Computed values

r²SCAN+rVV10 gives NaBiTe2 (R-3m) a calculated E_gap of 1.4 eV.